First-principles data

When monoclinic Zn2SSe (Cm, #8) (+1% (100) biaxial strain) is calculated with LDA, the theoretical bandgap is 1.43 eV.
We ran PBE+U on V2Cu5O6 (P1) and found that its largest on-site spin moment is 1.880 μ_B.
When trigonal In2CS (P3m1, #156) (+2% biaxial (0001) strain at constant perpendicular cell length) is calculated with MACE-MPA-0 (machine-learned potential), the strain-induced change in total energy is 5.891 meV per atom and the average in-plane stress (tensile positive) is 2.158 GPa.
We ran MACE-MPA-0 (machine-learned potential) on C2SiN4 (Imma) (remark: doubtful: it relaxed to a cell whose proportions differ from the given one's by over 8%) and found that its cell volume per atom is 8.2 Å³ per atom.